Computed values

| crystal | symmetry | theory | result |
|---|---|---|---|
| trigonal ordered HfTe1.5Se0.5 | P-3m1 | r²SCAN+rVV10 | mean Bader charge (Hf) 1.88 e; mean Bader charge (Te) -0.89 e; mean Bader charge (Se) -1.09 e |
| BaSrBi | F-43m | r²SCAN+rVV10 | calculated band gap 0.0 eV |
| orthorhombic Ba3Al2Si3 | Cmcm | DFT-HSE06 | calculated band gap 0.0 eV |
| hexagonal Ge3Sb2O9 | P63/m | r²SCAN+rVV10 | electrons per atom (filled shells, Ge 4s) 0.5; band centre from the valence band top (filled shells, Ge 4s) -8.33 eV; electrons per atom (filled shells, Ge 4p) 1.0; band centre from the valence band top (filled shells, Ge 4p) -4.98 eV; electrons per atom (filled shells, Sb 5s) 1.6; band centre from the valence band top (filled shells, Sb 5s) -5.56 eV |
| orthorhombic CaLu2O4 | Cmcm | DFT-r2SCAN | bulk over shear modulus 2.04; longitudinal sound speed 5.40 km/s; transverse sound speed 2.94 km/s; mean sound speed 3.28 km/s; Debye temperature 412 K; minimum lattice thermal conductivity 1.1 W/(m K) |
| orthorhombic AgIn(SeO3)2 | Pnma | DFT-r2SCAN | r2SCAN gap without the coupling 3.43 eV |
| tetragonal KAgMnI4 | I-4 | r²SCAN+U+rVV10 | electron density of states mass 0.56 m_e; effective density of conduction states at 300 K 1.1e+19 per cm³; distance to the next conduction band of its spin 0.26 eV; hole mass 3.8 m_e; hole density of states mass 4.4 m_e; effective density of valence states at 300 K 2.3e+20 per cm³ |
| orthorhombic Sc6MgAl5 | Cmmm | DFT-r2SCAN | nearest neighbours (Sc–Al) 2.91 Å; nearest neighbours (Sc–Mg) 2.97 Å |
| cubic Ag3PSe4 | P-43n | DFT-HSE06 | calculated least direct gap 0.95 eV; calculated band gap with spin-orbit coupling 0.90 eV |
| orthorhombic Ag2GeTe2S | Cmc21 | r²SCAN+rVV10 | distance to the next valence band 0.16 eV |
| monoclinic Sc4SbTe4 | C2/m | r²SCAN+rVV10 | mean Bader charge (Sc) 1.63 e; mean Bader charge (Sb) -1.66 e; mean Bader charge (Te) -1.21 e |
| sekaninaite (Fe2Al4Si5O18) | - | r²SCAN+U | largest spin moment within a sphere 3.52 μB; mean spin splitting in the top 1 eV of filled states 0.001 eV; mean spin splitting in the bottom 1 eV of empty states 0.004 eV; best other order less best altermagnet 0.0 meV per magnetic atom |
| tetragonal RbK2Zn2F7 | I4/mmm | DFT-r2SCAN | quadrupole coupling size (K) 1.50 MHz; highest NQR line (K) 0.752 MHz; field gradient Vzz (Zn) -1.11 ×10²¹ V/m²; field gradient's asymmetry (Zn) 0.00; quadrupole coupling size (Zn) 3.27 MHz; highest NQR line (Zn) 0.981 MHz |
| Y2PdZn4Ga3 | P-4m2 | DFT-r2SCAN | formation energy -0.5 eV/atom |
| monoclinic Mn5CrO12 | C2/m | r²SCAN+U+rVV10 | volume 10 Å³/atom |
| K2CdSn | Cmcm | DFT-r2SCAN | mean Bader charge (K) 0.73 e; mean Bader charge (Cd) -0.32 e; mean Bader charge (Sn) -1.15 e |